Calculated properties

HoMg [Pm-3m] was studied in DFT-r2SCAN, where its reflectance dip wavelength equals 480 nm and its reflectivity at the dip equals 51 %. AlAu4Mg2Y [R-3m] was studied in DFT-r2SCAN, where its reflectance dip wavelength equals 510 nm and its reflectivity at the dip equals 64 %. Al4Au4La3 [Immm] was studied in DFT-r2SCAN, where its reflectance dip wavelength equals 550 nm and its reflectivity at the dip equals 47 %. Au2Ga2Al [P63/mmc] was studied in DFT-r2SCAN, where its reflectance dip wavelength equals 610 nm and its reflectivity at the dip equals 57 %. Within DFT-r2SCAN, Y2AsSe [P4/mmm] is found to have a reflectance dip wavelength of 690 nm and a reflectivity at the dip of 11 %. GaZnMg2Sr [I4mm] was studied in DFT-r2SCAN, where its reflectance dip wavelength equals 410 nm and its reflectivity at the dip equals 49 %. Hf2CrRh [P4/mmm] was studied in DFT-r2SCAN, where its reflectance dip wavelength equals 440 nm and its reflectivity at the dip equals 45 %. Ga5CoSm [P4/mmm] was studied in DFT-r2SCAN, where its reflectance dip wavelength equals 630 nm and its reflectivity at the dip equals 52 %. Within DFT-r2SCAN, Ga2Cu5Ti [P4/mmm] is found to have a reflectance dip wavelength of 600 nm and a reflectivity at the dip of 46 %. In2AuPtLa [P4/nmm] was studied in DFT-r2SCAN, where its reflectance dip wavelength equals 410 nm and its reflectivity at the dip equals 38 %. Within r2SCAN+rVV10, Pt4Sr3Sb4 [Immm] is found to have a reflectance dip wavelength of 420 nm and a reflectivity at the dip of 33 %. La2GaAl3 [Pmm2] was studied in DFT-r2SCAN, where its reflectance dip wavelength equals 580 nm and its reflectivity at the dip equals 46 %. Within DFT-r2SCAN, Pt4Pd5Sc4 [I4/m] is found to have a reflectance dip wavelength of 530 nm and a reflectivity at the dip of 49 %. Within DFT-r2SCAN, CoFe6V [P4/mmm] is found to have a reflectance dip wavelength of 400 nm and a reflectivity at the dip of 54 %. Zn3Ag2Ac [P6/mmm] was studied in DFT-r2SCAN, where its reflectance dip wavelength equals 560 nm and its reflectivity at the dip equals 58 %. Within DFT-r2SCAN, Ga4Ir3Ru [I4/mmm] is found to have a reflectance dip wavelength of 400 nm and a reflectivity at the dip of 40 %.